When the S(Si)–Bi(Si) center in c-Si (0 charge state, slightly distorted from C3v to Cs) is calculated with HSE06 at r2SCAN's lattice, the mean S–Si distance over 3 neighbors of the defect S atom in a 64-site cell with one k-point is 2.310 Å.